Relaxed structures from a DFT study of the P vacancy at the In core of the 90° Shockley partial in InP (F-43m)

They can include metastable forms and reference structures, such as a clean host or a free molecule. Learned potentials proposed many of the starting structures, and made any amorphous part.

The defect in the dipole's cell (In288P287, charge -3), relaxed in r2SCAN:
575
Lattice="20.4103 -20.5032 0.021 22.9027 20.5032 -0.0398 0 0 16.707" pbc="T T T"
P 11.419 -10.666 0.016
P 18.679 -10.672 0.012
P 25.878 -10.653 0.011
In 13.836 -9.766 0.015
In 21.095 -9.818 0.014
In 28.282 -9.811 0.012
P 21.141 -7.259 0.024
P 28.307 -7.258 0.026
P 13.867 -7.189 0.027
In 8.952 -6.369 0.021
In 16.312 -6.368 0.033
In 23.553 -6.391 0.026
In 30.709 -6.413 0.044
P 30.781 -3.853 0.04
P 8.852 -3.814 0.014
P 23.704 -3.833 0.033
In 18.902 -2.973 0.045
In 26.122 -2.958 0.043
P 3.552 -0.44 0.039
P 22.053 2.983 0.027
P 29.39 2.973 -0.018
P 15.003 3.138 0.005
In 17.384 3.916 0.026
In 24.479 3.852 0.032
P 24.593 6.414 0.015
P 31.883 6.366 0.015
P 17.438 6.456 0.019
In 12.655 7.267 -0.017
In 19.83 7.288 0.013
In 27.019 7.256 0.02
In 34.309 7.253 -0.021
P 12.64 9.807 0.002
P 19.837 9.838 0.006
P 27.05 9.821 -0.002
In 15.047 10.607 0.019
In 22.232 10.697 -0.005
In 29.473 10.677 0.006
P 15.021 13.144 0.045
P 29.438 13.241 -0.02
P 22.179 13.254 -0.025
In 17.397 14.021 -0.027
In 24.583 14.106 -0.029
P 16.448 -3.808 0.06
P 19.264 -0.429 0.09
In 21.702 0.433 0.061
In 31.869 3.784 0.072
In 33.201 -3.107 0.223
In 14.699 0.61 0.198
P 34.003 -0.642 0.708
In 12.057 0.857 0.901
P 36.035 -0.655 1.655
In 36.542 -3.162 2.045
In 40.865 0.446 2.017
P 11.417 3.056 2.018
In 35.545 3.731 2.047
In 6.79 3.88 2.048
P 20.841 16.647 2.037
In 23.227 17.514 2.033
P 22.864 20.063 2.027
P 17.631 -17.507 2.071
In 20.042 -16.648 2.083
P 19.92 -14.092 2.09
P 27.092 -14.073 2.076
In 15.034 -13.259 2.089
In 22.328 -13.237 2.093
P 15.04 -10.68 2.094
P 22.295 -10.679 2.099
P 29.447 -10.683 2.098
In 31.848 -9.872 2.108
In 10.216 -9.764 2.111
In 17.464 -9.813 2.103
In 24.696 -9.808 2.104
P 24.736 -7.254 2.11
P 31.83 -7.338 2.127
P 10.226 -7.181 2.107
P 17.515 -7.248 2.119
In 19.944 -6.398 2.114
In 27.138 -6.387 2.116
In 12.642 -6.2 2.092
P 5.191 -3.833 2.083
P 20.098 -3.839 2.129
P 27.275 -3.835 2.124
P 12.662 -3.601 2.093
In 7.616 -2.952 2.143
In 22.53 -2.967 2.122
In 15.195 -2.885 2.117
P 22.945 -0.427 2.108
P 30.128 -0.449 2.101
In 4.814 0.419 2.112
In 25.418 0.428 2.082
P 4.417 2.971 2.061
P 18.475 2.978 2.12
P 25.709 2.985 2.098
In 20.875 3.842 2.117
In 28.179 3.796 2.118
In 13.794 3.96 2.094
P 35.519 6.329 2.053
P 20.993 6.405 2.103
P 28.243 6.375 2.094
P 13.833 6.495 2.091
In 30.68 7.223 2.124
In 9.072 7.276 2.058
In 16.242 7.27 2.111
In 23.396 7.27 2.102
P 16.242 9.814 2.119
P 23.427 9.833 2.085
P 30.706 9.808 2.09
In 18.631 10.668 2.096
In 25.839 10.687 2.083
P 18.583 13.219 2.081
P 25.798 13.25 2.062
In 20.968 14.092 2.066
In 28.217 14.11 2.071
In 34.239 -6.593 2.178
In 29.691 -2.982 2.164
P 7.261 -0.396 2.212
In 18.09 0.426 2.202
P 33.052 2.929 2.185
P 34.225 -4.082 2.289
P 15.658 -0.367 2.331
In 32.564 0.42 2.499
In 37.05 0.399 3.943
P 39.568 -0.432 4.022
In 1.163 0.434 4.135
P 36.837 2.953 4.119
P 7.928 3.056 4.138
In 39.273 3.824 4.112
P 10.277 6.456 4.134
In 24.575 14.095 4.15
P 24.437 16.65 4.127
In 19.635 17.534 4.111
P 21.246 -17.516 4.166
In 23.651 -16.662 4.172
P 16.275 -14.113 4.171
P 23.52 -14.105 4.178
In 18.694 -13.249 4.176
In 25.916 -13.243 4.18
P 11.419 -10.688 4.19
P 18.678 -10.686 4.184
P 25.867 -10.69 4.188
In 13.828 -9.762 4.17
In 21.093 -9.826 4.187
In 28.262 -9.839 4.188
P 21.146 -7.268 4.195
P 28.263 -7.3 4.204
P 13.852 -7.183 4.163
In 30.659 -6.477 4.218
In 16.295 -6.35 4.199
In 23.555 -6.392 4.198
In 8.974 -6.303 4.194
P 37.705 -3.9 4.176
P 16.403 -3.791 4.214
P 23.709 -3.84 4.201
P 8.956 -3.75 4.189
In 3.941 -2.996 4.173
In 18.867 -2.974 4.204
In 26.127 -2.963 4.219
P 3.569 -0.448 4.157
P 26.532 -0.429 4.196
In 21.731 0.426 4.195
In 8.636 0.556 4.244
P 29.368 2.939 4.223
P 14.927 3.047 4.165
P 22.071 2.977 4.191
In 24.497 3.837 4.188
In 10.307 3.904 4.213
In 17.307 3.863 4.2
P 31.883 6.331 4.228
P 17.414 6.418 4.199
P 24.602 6.403 4.18
In 34.305 7.226 4.153
In 12.658 7.309 4.187
In 19.807 7.263 4.19
In 27.026 7.251 4.177
P 12.638 9.845 4.187
P 19.829 9.818 4.18
P 27.055 9.819 4.165
In 15.051 10.622 4.22
In 22.224 10.683 4.174
In 29.477 10.686 4.171
P 22.173 13.24 4.155
P 29.461 13.252 4.153
In 17.386 14.052 4.174
P 30.712 -3.966 4.251
In 33.09 -3.077 4.339
In 11.417 -2.599 4.26
P 19.297 -0.439 4.255
In 29.019 0.36 4.297
In 14.165 0.562 4.331
In 31.855 3.735 4.312
P 15.023 13.155 4.256
P 32.594 -0.676 4.708
In 11.348 0.186 5.155
In 40.818 0.428 6.122
P 17.605 -17.518 6.242
In 7.603 -2.952 6.231
P 36.238 -0.493 6.151
P 7.156 -0.42 6.172
In 4.766 0.422 6.228
P 11.461 2.863 6.191
P 4.418 2.977 6.236
In 6.799 3.869 6.241
In 13.755 3.903 6.239
P 35.55 6.38 6.242
In 9.085 7.282 6.227
P 25.796 13.238 6.237
In 20.969 14.102 6.239
In 28.213 14.097 6.234
P 20.837 16.661 6.206
In 23.225 17.528 6.211
P 22.863 20.079 6.17
In 20.025 -16.664 6.25
P 19.908 -14.104 6.265
P 27.103 -14.077 6.27
In 15.06 -13.234 6.259
In 22.319 -13.248 6.266
P 15.045 -10.666 6.255
P 22.285 -10.689 6.277
P 29.455 -10.675 6.273
In 10.211 -9.782 6.281
In 17.468 -9.814 6.269
In 24.685 -9.813 6.271
In 31.853 -9.847 6.3
P 17.518 -7.255 6.269
P 24.721 -7.261 6.289
P 31.84 -7.314 6.309
P 10.227 -7.206 6.273
In 19.943 -6.404 6.278
In 27.124 -6.396 6.293
In 12.673 -6.31 6.287
P 5.186 -3.85 6.26
P 20.088 -3.852 6.277
P 27.248 -3.853 6.314
P 12.732 -3.767 6.258
In 22.514 -2.981 6.279
In 36.513 -3.038 6.26
In 15.191 -2.899 6.323
In 29.624 -2.891 6.299
P 22.899 -0.441 6.274
In 18.021 0.419 6.309
In 25.321 0.437 6.263
P 18.473 2.965 6.277
P 25.685 2.988 6.282
In 20.876 3.827 6.275
In 28.142 3.833 6.29
In 35.603 3.808 6.258
P 20.996 6.394 6.273
P 28.224 6.403 6.274
P 13.832 6.456 6.265
In 30.662 7.237 6.297
In 16.231 7.257 6.289
In 23.401 7.257 6.268
P 16.244 9.805 6.306
P 23.429 9.821 6.259
P 30.696 9.813 6.263
In 18.634 10.659 6.269
In 25.84 10.676 6.253
P 18.592 13.208 6.254
In 34.233 -6.503 6.359
P 34.198 -3.975 6.438
P 30.196 -0.444 6.376
P 15.558 -0.348 6.357
P 33.198 2.889 6.402
In 33.846 0.37 6.591
P 10.73 -0.43 7.802
In 11.303 -2.898 8.231
In 37.399 0.415 8.183
In 10.34 3.877 8.224
P 21.24 -17.52 8.335
In 23.642 -16.663 8.338
In 25.91 -13.203 8.338
P 13.892 -7.266 8.349
P 37.708 -3.928 8.334
P 8.87 -3.811 8.344
In 3.968 -2.978 8.348
P 3.61 -0.429 8.341
P 19.31 -0.449 8.345
P 39.786 -0.449 8.278
In 1.171 0.43 8.307
In 8.348 0.394 8.257
In 21.72 0.432 8.348
In 28.802 0.388 8.26
P 36.881 2.942 8.329
P 7.97 2.969 8.305
P 14.992 3.122 8.331
In 39.29 3.853 8.307
P 10.263 6.435 8.307
In 34.285 7.219 8.333
In 12.65 7.276 8.346
P 27.051 9.826 8.348
In 22.238 10.695 8.345
In 29.475 10.677 8.35
P 29.446 13.242 8.329
P 22.185 13.254 8.327
In 17.391 14.032 8.341
In 24.589 14.108 8.324
P 24.459 16.666 8.3
In 19.647 17.498 8.309
P 16.28 -14.092 8.354
P 23.524 -14.101 8.351
In 18.699 -13.238 8.356
P 11.41 -10.697 8.372
P 18.67 -10.678 8.362
P 25.877 -10.653 8.359
In 13.838 -9.826 8.363
In 21.085 -9.826 8.364
In 28.281 -9.809 8.359
P 21.123 -7.269 8.375
P 28.302 -7.26 8.377
In 8.961 -6.364 8.355
In 16.317 -6.393 8.362
In 23.532 -6.403 8.374
In 30.7 -6.404 8.389
P 23.655 -3.85 8.383
P 30.766 -3.857 8.386
P 16.467 -3.838 8.355
In 18.908 -2.985 8.373
In 26.06 -2.967 8.371
P 26.362 -0.43 8.407
P 29.312 2.946 8.387
P 22.063 2.981 8.368
In 31.805 3.704 8.436
In 24.487 3.847 8.367
In 17.365 3.899 8.362
P 31.867 6.308 8.378
P 17.445 6.444 8.372
P 24.597 6.411 8.362
In 19.834 7.281 8.362
In 27.019 7.261 8.363
P 12.644 9.814 8.355
P 19.844 9.834 8.358
In 15.041 10.639 8.391
P 15.007 13.182 8.43
In 14.586 0.594 8.543
In 33.164 -3.067 8.584
P 33.906 -0.595 9.142
In 12.076 0.574 9.726
P 35.97 -0.626 10.046
P 12.746 -3.733 10.297
P 17.642 -17.503 10.42
In 20.051 -16.645 10.427
P 19.92 -14.09 10.44
P 27.09 -14.063 10.415
In 15.022 -13.283 10.449
In 22.328 -13.239 10.438
P 29.449 -10.681 10.444
P 10.231 -7.186 10.449
In 12.675 -6.306 10.391
P 5.241 -3.811 10.443
In 36.5 -3.128 10.419
In 15.265 -2.939 10.428
P 29.926 -0.464 10.403
In 4.848 0.427 10.419
In 40.911 0.455 10.365
P 4.413 2.972 10.403
P 11.42 3.012 10.353
In 35.52 3.703 10.407
In 6.779 3.891 10.351
In 13.777 3.927 10.399
P 35.499 6.305 10.412
P 13.835 6.469 10.446
In 9.073 7.279 10.384
In 23.406 7.276 10.45
P 23.438 9.839 10.436
P 30.704 9.809 10.44
In 18.635 10.659 10.447
In 25.849 10.701 10.433
P 18.592 13.21 10.434
P 25.818 13.264 10.415
In 20.975 14.086 10.419
In 28.238 14.13 10.416
P 20.855 16.641 10.393
In 23.239 17.513 10.388
P 22.903 20.064 10.357
P 15.034 -10.706 10.459
P 22.286 -10.682 10.45
In 31.855 -9.882 10.457
In 10.213 -9.772 10.46
In 17.456 -9.828 10.456
In 24.687 -9.815 10.451
P 31.84 -7.351 10.46
P 17.505 -7.261 10.467
P 24.716 -7.262 10.461
In 19.93 -6.408 10.467
In 27.118 -6.406 10.458
P 27.211 -3.854 10.459
P 20.07 -3.849 10.48
In 22.494 -2.975 10.473
In 29.612 -3.008 10.462
In 7.675 -2.917 10.46
P 15.901 -0.452 10.492
P 7.313 -0.368 10.481
P 22.816 -0.427 10.484
In 18.268 0.416 10.483
In 25.228 0.462 10.474
P 18.499 2.976 10.452
P 25.673 3 10.471
In 20.893 3.844 10.46
In 28.138 3.839 10.468
P 21.005 6.405 10.452
P 28.225 6.409 10.461
In 30.671 7.22 10.466
In 16.24 7.257 10.455
P 16.246 9.802 10.469
In 34.22 -6.524 10.559
P 33.01 2.858 10.574
P 34.155 -3.99 10.712
In 32.281 0.38 10.895
P 12.308 -0.432 12.149
In 37.114 0.426 12.259
P 39.607 -0.429 12.365
P 21.244 -17.518 12.515
In 23.644 -16.661 12.514
P 16.281 -14.105 12.531
P 23.514 -14.106 12.527
In 18.7 -13.243 12.529
In 25.908 -13.249 12.52
P 11.416 -10.687 12.544
P 18.675 -10.681 12.543
P 25.855 -10.698 12.537
In 28.251 -9.862 12.533
In 13.83 -9.773 12.533
In 21.09 -9.826 12.542
P 28.244 -7.324 12.548
P 13.853 -7.191 12.523
In 9.036 -6.241 12.54
P 30.62 -4.061 12.536
P 37.711 -3.901 12.512
P 9.069 -3.635 12.54
In 3.96 -2.99 12.52
In 11.651 -2.896 12.455
P 3.581 -0.443 12.467
In 1.177 0.436 12.469
In 14.689 0.405 12.544
In 28.801 0.415 12.476
P 14.915 2.975 12.485
P 36.859 2.969 12.466
P 7.875 3.117 12.482
In 17.309 3.82 12.532
In 39.296 3.837 12.462
In 10.277 3.926 12.451
P 17.408 6.38 12.54
P 24.606 6.432 12.543
P 10.259 6.473 12.48
In 19.803 7.243 12.538
In 34.3 7.227 12.505
In 12.654 7.29 12.531
In 27.028 7.293 12.541
P 12.639 9.829 12.54
P 19.831 9.8 12.53
P 27.076 9.862 12.524
In 22.226 10.675 12.525
In 29.504 10.731 12.517
P 22.183 13.233 12.506
P 29.511 13.314 12.503
In 17.394 14.048 12.521
In 24.584 14.095 12.502
P 24.457 16.651 12.478
In 19.643 17.531 12.456
P 21.132 -7.266 12.554
In 30.656 -6.577 12.553
In 16.302 -6.372 12.556
In 23.541 -6.398 12.55
P 16.415 -3.809 12.569
P 23.671 -3.842 12.56
In 18.88 -2.976 12.569
In 26.082 -2.977 12.55
P 19.317 -0.441 12.632
P 26.393 -0.427 12.559
In 21.726 0.441 12.608
P 29.333 2.947 12.573
P 22.067 2.99 12.557
In 24.485 3.869 12.554
P 31.872 6.339 12.582
In 15.049 10.614 12.559
P 15.03 13.15 12.594
In 8.328 0.595 12.653
In 31.836 3.75 12.66
In 32.916 -3.121 12.793
P 32.237 -0.635 13.418
In 10.807 0.576 13.907
P 30.199 -0.617 14.363
P 36.182 -0.498 14.402
In 40.847 0.434 14.465
P 11.425 3.014 14.541
P 20.846 16.654 14.545
P 22.883 20.079 14.512
P 17.616 -17.517 14.593
In 20.033 -16.66 14.604
P 19.912 -14.101 14.619
P 27.082 -14.062 14.628
In 15.072 -13.214 14.619
In 22.321 -13.25 14.621
P 22.283 -10.69 14.63
P 29.448 -10.672 14.626
P 15.048 -10.644 14.626
In 10.216 -9.767 14.63
In 17.475 -9.801 14.632
In 24.683 -9.825 14.627
P 24.711 -7.271 14.639
P 10.228 -7.181 14.632
P 17.516 -7.239 14.644
In 19.945 -6.395 14.645
In 27.116 -6.435 14.644
In 12.671 -6.301 14.638
P 27.194 -3.883 14.649
P 5.21 -3.847 14.605
In 29.594 -3.108 14.622
In 36.512 -3.047 14.582
In 7.628 -2.931 14.608
P 6.986 -0.44 14.594
In 4.624 0.421 14.612
P 4.383 2.981 14.597
P 18.472 2.978 14.637
P 25.672 3.004 14.647
In 20.879 3.841 14.64
In 28.12 3.849 14.635
In 35.642 3.838 14.601
In 6.754 3.892 14.6
In 13.813 3.854 14.585
P 13.829 6.413 14.606
P 20.994 6.404 14.632
P 28.225 6.416 14.631
P 35.561 6.402 14.593
In 16.229 7.233 14.627
In 9.065 7.286 14.572
In 23.398 7.27 14.63
In 30.659 7.265 14.644
P 16.245 9.779 14.639
P 23.431 9.831 14.617
P 30.698 9.84 14.615
In 18.634 10.644 14.614
In 25.844 10.686 14.613
P 18.598 13.195 14.596
P 25.804 13.246 14.593
In 20.974 14.094 14.586
In 28.222 14.102 14.587
In 23.231 17.525 14.555
In 31.853 -9.864 14.652
P 31.841 -7.328 14.665
In 34.239 -6.533 14.695
P 20.088 -3.838 14.656
P 12.731 -3.716 14.652
In 22.519 -2.972 14.657
In 15.237 -2.935 14.687
P 22.897 -0.428 14.69
In 18.107 0.431 14.699
In 25.32 0.456 14.68
P 33.226 2.934 14.741
P 34.2 -3.995 14.772
P 15.658 -0.394 14.758
In 33.885 0.447 15.041
P 10.48 -0.506 16.257
In 37.387 0.401 16.462
P 37.72 -3.937 16.648
P 39.779 -0.45 16.598
In 10.276 3.928 16.626
P 24.448 16.662 16.648
In 19.656 17.496 16.642
P 21.23 -17.52 16.699
In 23.631 -16.66 16.711
P 16.288 -14.09 16.707
P 23.52 -14.099 16.712
In 18.706 -13.234 16.711
In 25.905 -13.202 16.711
In 3.956 -2.983 16.693
In 11.292 -2.935 16.684
P 26.633 -0.428 16.672
In 1.128 0.427 16.687
In 8.13 0.403 16.689
In 29.137 0.418 16.662
P 36.891 2.934 16.668
P 7.93 2.982 16.663
In 39.299 3.851 16.656
P 10.251 6.465 16.661
